Relaxed structures from a DFT study of a Si dangling bond (backed by two Si and one O) near the interface of HfSiO4 on Si(001)

They can include metastable forms and reference structures, such as a clean host or a free molecule. Learned potentials proposed many of the starting structures, and made any amorphous part.

A reaction's end (FH5Hf19O88Si123), relaxed in r2SCAN:
236
Lattice="10.8885 0 0 0 10.8885 0 -1.2979 0.0441 32.6726" pbc="T T T"
O 9.219 1.448 0.146
O 1.196 3.949 0.126
O 3.58 6.801 0.071
H 2.339 10.697 0.139
Si 4.824 5.771 0.431
Si 0.234 5.248 0.468
Si 5.62 10.24 0.452
Si 10.312 0.338 0.641
Si 8.081 2.523 0.631
Si 7.427 8.646 0.62
Si 2.548 7.913 0.734
Si 2.272 2.939 0.823
Si 9.32 4.185 1.738
Si 6.469 1.244 1.765
Si 6.453 6.866 1.794
Si 3.861 4.182 1.945
Si 3.868 9.486 1.892
Si 9.181 9.572 1.878
Si 1.036 1.376 2.011
Si 1.097 6.733 2.076
Si 7.887 5.487 3.097
Si 5.191 2.684 3.167
Si 10.553 8.183 3.228
Si 2.472 10.869 3.23
Si 7.851 0.031 3.277
Si 10.585 2.83 3.271
Si 5.144 8.126 3.31
Si 2.498 5.442 3.41
Si 6.564 4.085 4.51
Si 3.8 1.38 4.581
Si 9.227 1.421 4.599
Si 9.189 6.821 4.57
Si 1.081 9.525 4.579
Si 6.509 9.532 4.631
Si 1.076 4.089 4.684
Si 3.825 6.824 4.724
Si 10.613 0.032 5.924
Si 5.144 0.021 5.963
Si 2.441 2.705 5.988
Si 7.884 2.767 5.958
Si 5.218 5.42 5.96
Si 10.574 5.484 5.959
Si 2.423 8.2 6
Si 7.868 8.169 5.977
Si 1.072 1.355 7.345
Si 6.519 1.39 7.303
Si 3.82 4.086 7.31
Si 9.239 4.114 7.34
Si 1.052 6.83 7.324
Si 9.254 9.552 7.291
Si 6.53 6.799 7.356
Si 3.789 9.562 7.353
Si 7.882 0.015 8.646
Si 2.441 5.463 8.645
Si 2.431 0.017 8.726
Si -0.286 2.74 8.692
Si 5.173 2.742 8.675
Si 7.892 5.457 8.727
Si -0.291 8.2 8.674
Si 5.152 8.177 8.698
Si 3.825 1.398 10.041
Si 9.213 1.37 10.031
Si 1.104 4.111 10.028
Si 3.769 6.814 10.048
Si 6.541 9.547 10.039
Si 6.508 4.09 10.072
Si 9.253 6.85 10.053
Si 1.063 9.524 10.065
Si 5.184 0.034 11.391
Si 7.847 2.699 11.424
Si 2.494 2.78 11.391
Si -0.253 5.487 11.377
Si 5.138 5.469 11.412
Si 2.419 8.164 11.437
Si 7.886 8.189 11.428
Si -0.32 10.893 11.381
Si 1.102 1.378 12.634
Si 9.245 4.115 12.667
Si 3.829 9.555 12.725
Si 3.828 4.122 12.834
Si 1.067 6.804 12.831
Si 6.492 6.83 12.77
Si 9.23 9.558 12.807
Si 6.486 1.354 12.852
Si -0.23 2.756 13.932
Si 2.438 0.041 14.009
Si 7.852 5.401 14.047
Si 5.167 8.245 14.147
Si 5.151 2.746 14.246
Si 2.467 5.476 14.211
Si -0.323 8.174 14.171
Si 7.848 10.865 14.216
Si 9.316 1.451 15.298
Si 1.051 4.038 15.423
Si 9.084 6.824 15.437
Si 1.149 9.566 15.409
Si 3.663 1.381 15.51
Si 6.601 4.076 15.582
Si 3.854 6.873 15.557
Si 6.519 9.497 15.69
Si -0.133 0.197 16.613
Si -0.501 5.305 16.589
Si 5.622 5.877 16.72
Si 8.357 2.969 16.799
Si 2.734 8.529 16.83
Si 4.894 10.792 16.828
Si 2.009 2.447 16.893
Si 7.318 7.547 16.892
O 9.36 4.205 17.256
O 0.896 1.276 17.379
O 3.847 9.642 17.529
H 9.976 10.338 17.629
O 0.321 6.186 17.675
O 5.351 0.824 18.112
O 8.201 2.041 18.101
H 5.25 5.522 18.112
O 2.067 8.214 18.291
O 2.371 2.988 18.375
O 7.623 7.544 18.505
Hf 0.571 7.173 19.317
O 3.14 0.649 19.619
Si 4.773 1.005 19.607
O -0.322 0.458 19.841
O 9.902 8.572 19.774
Hf 3.185 9.424 19.903
Hf 8.828 1.726 19.96
Hf 1.505 2.102 19.985
O 9.8 5.892 20.006
O -0.125 3.268 20.148
O 4.143 7.739 20.099
O 5.08 2.454 20.228
O 4.32 5.053 20.248
O 7.497 0.392 20.301
O 1.931 6.256 20.329
O 1.259 9.221 20.348
O 8.312 3.642 20.445
Hf 8.232 7.298 20.37
Si -0.241 9.849 20.513
O 5.188 10.543 20.474
Si 9.701 4.395 20.72
Si 3.503 6.374 20.74
Si 4.232 3.626 21.005
O 2.692 3.174 21.096
O 7.585 8.995 21.276
Si 6.609 10.37 21.444
O 7.036 6.231 21.656
O 1.375 0.954 21.893
O 9.326 1.664 22.108
O 3.158 9.77 22.058
O -0.639 9.91 22.074
O 9.942 4.737 22.295
O 3.608 6.57 22.321
O 9.285 7.369 22.348
O 4.897 3.889 22.495
O 5.723 9.254 22.612
Si 2.654 0.303 22.723
O 6.903 0.58 22.652
O 3.825 1.358 22.925
Si 8.012 1.676 23.124
Si 9.651 6.042 23.222
Hf 7.334 8.013 23.201
Hf -0.195 0.399 23.321
Hf 6.549 5.046 23.327
Hf 4.117 8.194 23.326
O 7.345 3.127 23.359
O 5.727 6.973 23.901
O 2.053 8.014 23.998
O 8.241 5.912 24.059
O 1.843 10.912 24.114
Hf 4.559 2.701 24.191
O 0.038 6.184 24.18
O 8.894 0.997 24.354
O 7.827 9.148 24.667
Si 1.342 6.827 24.861
O 5.706 1.356 24.993
O -0.244 10.02 24.957
O 5.618 4.399 25.163
O 2.459 5.683 25.172
O 3.95 9.181 25.173
O 3.003 3.127 25.33
Hf 1.73 9.434 25.731
Hf 8.854 10.321 25.808
Si 2.534 4.422 26.187
O 0.977 7.669 26.197
Si 5.917 1.123 26.556
Si 4.523 9.281 26.691
O 7.439 0.682 26.916
O -1.07 1.168 26.947
O 1.071 4.336 26.908
O 5.048 10.756 27.01
O 5.651 8.191 27.089
Hf 5.714 4.445 27.207
O 5.641 2.517 27.294
O 1.15 10.573 27.257
O 3.598 4.649 27.423
O 8.97 9.166 27.413
O 3.157 9.135 27.536
O 7.627 4.751 27.735
Si 0.189 0.772 27.826
O 1.152 2.03 28.289
Hf 8.391 1.112 28.68
Hf 0.605 4.11 28.747
O 5.169 6.18 28.668
Si 5.78 7.688 28.653
O 9.573 3.231 28.866
Si 8.462 8.902 28.916
O 3.645 0.882 28.986
Si 8.652 4.625 28.981
O 7.366 7.698 29.032
O -0.917 5.635 29.054
O -0.611 0.355 29.208
Si 2.372 1.707 29.429
O 5.262 3.834 29.533
O 7.823 10.282 29.46
O 1.618 5.716 29.644
O 4.883 8.619 29.604
Hf 3.679 5.061 29.69
Hf 3.307 9.828 29.657
O 7.176 2.094 29.801
O 2.43 3.312 29.785
O -1.089 8.528 29.831
O 1.601 8.737 29.946
O 1.651 0.565 30.346
O 7.733 4.572 30.328
Si 6.551 3.427 30.429
Hf 0.185 7.025 30.397
Hf 0.192 10.097 30.741
O 3.966 5.372 31.591
O 3.802 10.291 31.586
O -0.943 6.094 31.727
H 6.558 8.281 31.927
O 6.107 3.228 31.964
O -1.154 10.781 31.961
O 0.386 8.427 32.085
F 1.785 2.321 32.274
H 1.615 0.071 32.377

A reaction's end (FH5Hf19O88Si123), relaxed in HSE06:
236
Lattice="10.8885 0 0 0 10.8885 0 -1.2979 0.0441 32.6726" pbc="T T T"
O 1.125 3.953 0.13
O 3.578 6.809 0.099
O 9.259 1.43 0.169
Si 4.809 5.766 0.443
Si 0.214 5.265 0.482
Si 5.62 10.23 0.468
Si 10.352 0.336 0.719
Si 8.126 2.489 0.672
Si 2.545 7.928 0.74
Si 7.418 8.64 0.659
Si 2.203 2.879 0.752
Si 6.482 1.219 1.786
Si 9.307 4.203 1.756
Si 6.427 6.865 1.816
Si 3.82 4.121 1.877
Si 3.834 9.528 1.875
Si 9.177 9.565 1.905
Si 1.015 1.411 2.089
Si 1.093 6.742 2.082
Si 5.176 2.678 3.146
Si 7.859 5.488 3.113
Si 10.546 8.177 3.245
Si 2.456 10.882 3.249
Si 7.853 0.022 3.303
Si 10.552 2.852 3.313
Si 5.109 8.148 3.298
Si 2.498 5.414 3.376
Si 6.538 4.077 4.507
Si 3.799 1.384 4.584
Si 9.208 1.426 4.623
Si 9.176 6.815 4.577
Si 1.069 9.525 4.587
Si 6.489 9.528 4.633
Si 1.069 4.104 4.69
Si 3.804 6.816 4.7
Si 10.604 0.035 5.928
Si 5.201 5.424 5.948
Si 5.135 0.022 5.966
Si 2.432 2.709 5.984
Si 7.856 2.768 5.965
Si 10.564 5.489 5.966
Si 2.41 8.189 5.992
Si 7.851 8.166 5.975
Si 1.066 1.356 7.341
Si 6.502 1.389 7.309
Si 3.808 4.092 7.303
Si 9.226 4.113 7.335
Si 1.039 6.835 7.327
Si 6.517 6.795 7.35
Si 3.777 9.555 7.343
Si 9.24 9.552 7.284
Si 7.872 0.014 8.64
Si 2.43 5.464 8.639
Si 2.422 0.013 8.716
Si -0.297 2.738 8.682
Si 5.157 2.746 8.67
Si 7.88 5.455 8.72
Si -0.304 8.204 8.668
Si 5.141 8.175 8.688
Si 3.812 1.397 10.03
Si 9.205 1.369 10.021
Si 1.094 4.109 10.016
Si 3.76 6.814 10.037
Si 9.243 6.85 10.042
Si 6.532 9.545 10.027
Si 6.499 4.089 10.063
Si 1.053 9.525 10.056
Si 5.176 0.034 11.373
Si 7.839 2.697 11.411
Si 2.483 2.78 11.378
Si -0.261 5.486 11.359
Si 5.131 5.47 11.398
Si 2.411 8.164 11.423
Si 7.877 8.188 11.414
Si -0.328 10.894 11.37
Si 1.093 1.379 12.621
Si 9.238 4.115 12.648
Si 3.824 9.556 12.705
Si 6.477 1.352 12.834
Si 3.822 4.121 12.816
Si 1.061 6.8 12.811
Si 6.485 6.829 12.754
Si 9.221 9.557 12.79
Si -0.24 2.758 13.914
Si 2.438 0.042 13.988
Si 7.846 5.4 14.027
Si -0.329 8.17 14.144
Si 5.163 8.247 14.125
Si 5.148 2.747 14.226
Si 2.463 5.476 14.19
Si 7.836 10.86 14.196
Si 9.302 1.449 15.273
Si 1.048 4.038 15.4
Si 9.08 6.823 15.412
Si 1.147 9.559 15.373
Si 3.664 1.383 15.489
Si 3.854 6.876 15.53
Si 6.602 4.075 15.559
Si 6.512 9.491 15.672
Si -0.137 0.189 16.566
Si -0.504 5.306 16.562
Si 5.624 5.88 16.689
Si 8.355 2.968 16.78
Si 2.734 8.533 16.803
Si 4.89 10.793 16.811
Si 2.001 2.439 16.862
Si 7.322 7.544 16.874
O 9.357 4.205 17.216
O 0.896 1.262 17.314
O 3.838 9.649 17.506
H 9.984 10.336 17.596
O 0.305 6.184 17.659
O 5.349 0.814 18.101
O 8.21 2.059 18.095
H 5.24 5.518 18.076
O 2.348 2.967 18.349
O 2.07 8.213 18.262
O 7.638 7.54 18.484
Hf 0.587 7.17 19.292
O 3.156 0.654 19.619
Si 4.787 1.007 19.599
O -0.318 0.457 19.826
O 9.921 8.568 19.763
Hf 3.197 9.427 19.881
Hf 8.837 1.733 19.951
Hf 1.526 2.114 19.987
O 9.816 5.893 20.005
O 4.153 7.744 20.061
O 5.091 2.459 20.213
O -0.113 3.268 20.152
O 4.344 5.062 20.246
O 7.504 0.405 20.303
O 1.955 6.262 20.302
O 1.274 9.227 20.321
O 8.332 3.648 20.447
Hf 8.247 7.302 20.352
Si -0.224 9.851 20.495
O 5.203 10.55 20.469
Si 9.719 4.399 20.719
Si 3.52 6.386 20.717
Si 4.255 3.634 20.998
O 2.716 3.188 21.083
O 7.597 8.997 21.262
Si 6.624 10.373 21.438
O 7.061 6.24 21.655
O 1.392 0.96 21.883
O 3.173 9.772 22.046
O 9.334 1.663 22.104
O -0.612 9.913 22.055
O 9.964 4.745 22.291
O 3.625 6.606 22.293
O 9.297 7.372 22.339
O 4.916 3.888 22.489
O 5.744 9.255 22.603
Si 2.667 0.303 22.71
O 6.923 0.571 22.655
O 3.829 1.361 22.927
Si 8.026 1.673 23.121
Si 9.666 6.05 23.212
Hf 7.354 8.014 23.187
Hf -0.181 0.399 23.308
Hf 6.568 5.048 23.318
Hf 4.139 8.206 23.328
O 7.343 3.112 23.365
O 5.745 6.972 23.884
O 8.259 5.911 24.047
O 2.096 7.997 24.03
O 1.847 10.903 24.091
Hf 4.58 2.693 24.191
O 0.051 6.2 24.168
O 8.914 1.002 24.349
O 7.863 9.136 24.66
Si 1.345 6.827 24.881
O -0.233 10.036 24.95
O 5.679 1.328 25.025
O 5.638 4.393 25.16
O 2.436 5.671 25.217
O 3.974 9.225 25.172
O 3.025 3.131 25.322
Hf 1.744 9.442 25.723
Hf 8.867 10.325 25.798
Si 2.537 4.396 26.206
O 0.958 7.689 26.192
Si 5.915 1.113 26.584
Si 4.522 9.289 26.699
O 7.448 0.683 26.918
O 1.086 4.266 26.934
O -1.053 1.178 26.972
O 5.643 8.182 27.069
O 5.059 10.751 27.082
Hf 5.72 4.438 27.202
O 1.199 10.642 27.207
O 5.646 2.511 27.31
O 3.604 4.622 27.437
O 8.981 9.189 27.417
O 3.154 9.122 27.525
Si 0.216 0.779 27.837
O 7.63 4.727 27.758
O 1.134 2.01 28.426
O 5.19 6.15 28.638
Si 5.792 7.662 28.621
Hf 8.417 1.097 28.675
Hf 0.607 4.095 28.776
O 9.574 3.214 28.887
Si 8.472 8.901 28.913
Si 8.658 4.603 28.996
O 7.374 7.699 28.998
O 3.54 0.847 29.092
O -0.916 5.611 29.075
O -0.587 0.301 29.196
O 7.845 10.277 29.475
Si 2.324 1.708 29.616
O 5.261 3.827 29.578
O 1.619 5.729 29.642
O 4.89 8.565 29.585
Hf 3.675 5.06 29.702
Hf 3.339 9.784 29.69
O 7.188 2.083 29.786
O -1.095 8.511 29.835
O 2.395 3.34 29.851
O 1.598 8.784 29.933
Si 6.576 3.408 30.418
O 7.745 4.552 30.35
Hf 0.172 7.023 30.411
O 1.58 0.664 30.619
Hf 0.19 10.106 30.759
O 3.97 5.401 31.596
O 3.839 10.197 31.595
O -0.958 6.119 31.744
F 3.766 2.261 31.928
H 4.647 2.626 31.909
O 6.115 3.153 31.963
H 6.551 8.279 31.966
O 0.411 8.428 32.07
O -1.036 10.785 32.083
H 1.468 2.203 32.28

A reaction's end (FH5Hf19O88Si123), relaxed in HSE06:
236
Lattice="10.8885 0 0 0 10.8885 0 -1.2979 0.0441 32.6726" pbc="T T T"
O 3.595 6.822 0.105
O 9.272 1.439 0.172
O 1.173 3.949 0.188
Si 4.823 5.777 0.444
Si 0.231 5.261 0.498
Si 5.625 10.23 0.463
Si 10.368 0.351 0.71
Si 8.14 2.52 0.656
Si 2.547 7.932 0.736
Si 7.434 8.651 0.656
Si 2.23 2.927 0.881
Si 6.493 1.242 1.759
Si 9.332 4.197 1.782
Si 6.449 6.87 1.812
Si 3.86 4.176 1.945
Si 3.841 9.53 1.872
Si 9.194 9.58 1.902
Si 1.02 1.401 2.114
Si 1.105 6.752 2.089
Si 7.882 5.496 3.119
Si 5.205 2.685 3.162
Si 10.558 8.189 3.249
Si 7.858 0.041 3.288
Si 10.573 2.861 3.337
Si 5.124 8.153 3.294
Si 2.476 10.882 3.263
Si 2.503 5.446 3.413
Si 6.563 4.088 4.519
Si 3.816 1.392 4.592
Si 9.217 1.431 4.629
Si 9.191 6.827 4.585
Si 1.083 9.53 4.597
Si 6.504 9.54 4.626
Si 1.087 4.113 4.714
Si 3.825 6.839 4.72
Si 10.614 0.041 5.934
Si 5.151 0.028 5.97
Si 2.452 2.715 5.997
Si 7.875 2.776 5.977
Si 5.218 5.432 5.956
Si 10.576 5.499 5.978
Si 2.424 8.203 6.009
Si 7.863 8.178 5.977
Si 1.077 1.363 7.348
Si 6.517 1.396 7.315
Si 3.825 4.1 7.313
Si 9.241 4.121 7.347
Si 1.053 6.842 7.337
Si 9.252 9.559 7.291
Si 6.531 6.805 7.355
Si 3.792 9.568 7.354
Si 7.884 0.02 8.647
Si 2.443 5.469 8.647
Si 2.433 0.022 8.725
Si -0.283 2.745 8.691
Si 5.172 2.752 8.678
Si 7.892 5.464 8.727
Si -0.293 8.211 8.676
Si 5.154 8.182 8.695
Si 3.824 1.405 10.037
Si 9.216 1.375 10.028
Si 1.107 4.115 10.024
Si 3.771 6.82 10.044
Si 9.254 6.856 10.05
Si 6.543 9.551 10.034
Si 6.511 4.096 10.07
Si 1.064 9.532 10.063
Si 5.185 0.039 11.378
Si 7.85 2.703 11.418
Si 2.494 2.785 11.386
Si -0.251 5.49 11.366
Si 5.14 5.474 11.404
Si 2.421 8.169 11.429
Si 7.887 8.193 11.42
Si -0.318 10.899 11.376
Si 1.103 1.383 12.626
Si 9.248 4.119 12.654
Si 3.833 9.56 12.711
Si 6.486 1.356 12.84
Si 3.831 4.125 12.823
Si 1.069 6.804 12.817
Si 6.494 6.834 12.759
Si 9.23 9.561 12.795
Si -0.232 2.761 13.919
Si 2.445 0.045 13.993
Si 7.853 5.403 14.03
Si -0.322 8.173 14.15
Si 5.17 8.249 14.13
Si 5.154 2.749 14.231
Si 2.47 5.478 14.196
Si 7.843 10.863 14.201
Si 9.31 1.451 15.276
Si 1.055 4.04 15.406
Si 9.085 6.825 15.416
Si 1.154 9.562 15.378
Si 3.669 1.385 15.494
Si 3.86 6.878 15.534
Si 6.608 4.077 15.562
Si 6.518 9.493 15.676
Si -0.132 0.191 16.57
Si -0.5 5.306 16.565
Si 5.629 5.881 16.692
Si 8.36 2.968 16.783
Si 2.737 8.532 16.808
Si 4.893 10.791 16.814
Si 2.005 2.44 16.869
Si 7.325 7.546 16.876
O 9.362 4.205 17.22
O 0.9 1.263 17.322
O 3.842 9.646 17.508
H 9.988 10.335 17.597
O 0.308 6.186 17.659
O 5.349 0.813 18.104
O 8.211 2.055 18.094
H 5.246 5.52 18.079
O 2.072 8.212 18.266
O 2.35 2.968 18.356
O 7.637 7.539 18.485
Hf 0.583 7.17 19.294
O 3.15 0.65 19.618
Si 4.781 1.003 19.6
O -0.325 0.453 19.828
O 9.915 8.564 19.764
Hf 3.193 9.423 19.887
Hf 8.829 1.727 19.953
Hf 1.52 2.108 19.988
O 9.812 5.889 20.003
O 4.146 7.739 20.072
O 5.084 2.454 20.213
O -0.118 3.263 20.151
O 4.334 5.057 20.242
O 7.495 0.399 20.302
O 1.946 6.258 20.303
O 1.267 9.223 20.321
O 8.326 3.644 20.442
Hf 8.242 7.297 20.355
Si -0.231 9.847 20.497
O 5.194 10.544 20.47
Si 9.713 4.394 20.716
Si 3.512 6.379 20.72
Si 4.246 3.629 20.995
O 2.708 3.181 21.087
O 7.589 8.992 21.263
Si 6.615 10.367 21.438
O 7.055 6.234 21.653
O 1.382 0.954 21.887
O 9.325 1.655 22.105
O 3.161 9.766 22.05
O -0.62 9.906 22.056
O 9.954 4.738 22.288
O 3.613 6.59 22.297
O 9.29 7.366 22.34
O 4.91 3.884 22.485
O 5.733 9.247 22.602
Si 2.655 0.296 22.716
O 6.913 0.566 22.653
O 3.819 1.352 22.928
Si 8.016 1.666 23.122
Si 9.658 6.042 23.212
Hf 7.343 8.008 23.187
Hf -0.193 0.391 23.311
Hf 6.562 5.041 23.318
Hf 4.127 8.195 23.325
O 7.34 3.11 23.359
O 5.736 6.964 23.882
O 8.251 5.906 24.047
O 2.076 7.99 24.022
O 1.836 10.898 24.098
Hf 4.568 2.693 24.183
O 0.044 6.183 24.168
O 8.902 0.991 24.349
O 7.848 9.129 24.661
Si 1.339 6.813 24.874
O 5.688 1.343 25.009
O -0.246 10.025 24.951
O 5.627 4.388 25.156
O 2.438 5.663 25.208
O 3.952 9.197 25.17
O 3.015 3.12 25.319
Hf 1.722 9.427 25.726
Hf 8.852 10.314 25.804
Si 2.535 4.389 26.2
O 0.953 7.668 26.19
Si 5.91 1.111 26.567
Si 4.508 9.28 26.692
O 7.433 0.668 26.917
O 1.083 4.264 26.924
O 9.81 1.158 26.968
O 5.048 10.745 27.034
O 5.622 8.174 27.078
Hf 5.721 4.433 27.199
O 5.654 2.504 27.308
O 1.133 10.565 27.25
O 3.601 4.607 27.433
O 8.959 9.172 27.421
O 3.14 9.129 27.523
O 7.638 4.737 27.711
Si 0.177 0.75 27.843
O 1.13 1.983 28.369
O 5.172 6.141 28.641
Si 5.761 7.657 28.632
Hf 8.381 1.1 28.683
Hf 0.607 4.071 28.763
O 9.569 3.217 28.856
Si 8.444 8.893 28.916
O 3.586 0.823 29.018
Si 8.661 4.613 28.954
O -0.904 5.612 29.042
O 7.343 7.695 29.011
O -0.629 0.327 29.218
Si 2.342 1.658 29.517
O 7.821 10.271 29.476
O 5.279 3.824 29.574
O 4.85 8.555 29.59
Hf 3.682 5.021 29.703
O 1.616 5.68 29.653
Hf 3.29 9.776 29.679
O 7.197 2.095 29.826
O 2.417 3.278 29.818
O -1.119 8.498 29.838
O 1.571 8.703 29.929
O 7.752 4.587 30.3
Si 6.589 3.436 30.447
Hf 0.176 6.995 30.39
O 1.636 0.512 30.45
Hf 0.161 10.059 30.733
H 4.139 1.605 31.392
O 3.946 5.365 31.603
O 3.845 10.214 31.587
H 3.943 2.265 31.671
O -0.929 6.078 31.742
O 6.214 3.279 32
H 6.565 8.29 31.963
O 0.395 8.415 32.074
O -0.99 10.809 32.088
F 1.64 2.225 32.331
